Computed values

tetragonal HfO2(101) covered by rhombohedral KLaO2(0001) by r2SCAN+rVV10 -> work of separation W_sep 0.27 J m-2, minimum interfacial distance 3.14 angstrom, interfacial dipole shift -0.81 eV
monoclinic NbTe2(20-1) covered by cubic ScAl3(111) by r2SCAN+rVV10 -> work of separation W_sep 0.86 J m-2, minimum interfacial distance 2.77 angstrom, contact potential V_c -0.61 eV
P-4m2 AlInP2(112) [zincblende (110)] on R-3m SrCN2(01-12) by r2SCAN+rVV10 -> work of separation W_sep 1.16 J m-2, minimum interfacial distance 2.00 angstrom, interfacial dipole shift 2.80 eV
cubic PbS(111) covered by trigonal SrZn2P2(0001) by r2SCAN+rVV10 -> work of separation W_sep 0.68 J m-2, minimum interfacial distance 2.31 angstrom, interfacial dipole shift 1.05 eV
rhombohedral NiBr2(0001) covered by tetragonal CaO2(001) by r2SCAN+rVV10 -> work of separation W_sep 0.32 J m-2, minimum interfacial distance 3.22 angstrom, interfacial dipole shift 0.00 eV
Fm-3m TaC(100) on R-3m BaNiF6(10-10) by r2SCAN+rVV10 (remark: this method failed a lab check: work of separation) -> work of separation W_sep 2.54 J m-2
rhombohedral AlF3(0001) covered by orthorhombic CuTe(001) by r2SCAN+rVV10 (remark: this method failed a lab check: work of separation) -> work of separation W_sep 0.12 J m-2
R-3m Ti5Al2C3(0001) on I4/mmm Pt2Si(101) by r2SCAN+rVV10 -> work of separation W_sep 4.36 J m-2, minimum interfacial distance 2.44 angstrom, contact potential V_c -0.21 eV
tetragonal Ag2BaGeS4(001) covered by cubic TiC(100) by r2SCAN+rVV10 (remark: this method failed a lab check: work of separation) -> work of separation W_sep 0.70 J m-2
cubic ZnS(110) covered by cubic InAs(110) by r2SCAN+rVV10 -> work of separation W_sep 0.38 J m-2, minimum interfacial distance 2.33 angstrom, interfacial dipole shift -0.21 eV
rock-salt TbN(100) covered by orthorhombic YAlO3(100) by r2SCAN+rVV10 -> work of separation W_sep 0.99 J m-2, minimum interfacial distance 2.42 angstrom, interfacial dipole shift 0.20 eV
cubic GaSb(110) covered by α-Ta(110) by r2SCAN+rVV10 (remark: this method failed a lab check: work of separation) -> work of separation W_sep 2.51 J m-2
cubic AlSb(110) covered by D022 NbGa3(101) by r2SCAN+rVV10 (remark: this method failed a lab check: work of separation) -> work of separation W_sep 1.68 J m-2
monoclinic ScAl3N4(010) [wurtzite (11-20)] covered by α-BiNbO4(010) by r2SCAN+rVV10 -> work of separation W_sep 1.60 J m-2, minimum interfacial distance 1.89 angstrom, interfacial dipole shift -1.67 eV
tetragonal Zr5Te4(110) covered by fcc Pd(100) by r2SCAN+rVV10 -> work of separation W_sep 2.58 J m-2, minimum interfacial distance 2.47 angstrom, contact potential V_c 1.60 eV
tetragonal ZnSiAs2(101) covered by delafossite PtCoO2(01-12) by r2SCAN+rVV10 (remark: this method failed a lab check: work of separation) -> work of separation W_sep 1.30 J m-2